Calculations on Pt4Au in Immm with r²SCAN yield an average interband ε₂ between 800 and 2500 nm of 80. Calculations on CaPd3B in Cmcm with r²SCAN yield an average interband ε₂ between 800 and 2500 nm of 24. With r²SCAN, we obtain for Zr$_5$Si$_3$N in P6$_3$/mcm, No. 193 an average interband ε₂ between 800 and 2500 nm of 26. With r²SCAN, we obtain for lanthanum zirconium platinum germanide (La$_2$ZrPt$_4$Ge$_3$) in P$\bar{4}$m2, No. 115 an average interband ε₂ between 800 and 2500 nm of 30.